{"formula": "triclinic Ba3Sb2O6", "sg": "#2", "case": "element: Sb", "xc": "r2SCAN", "field gradient Vzz at Sb [10²¹ V/m²]": -34.22, "asymmetry η of the gradient at Sb": 0.11, "quadrupole coupling of ¹²¹Sb [MHz]": 449.3, "frequency of ¹²¹Sb's highest NQR line [MHz]": 134.4}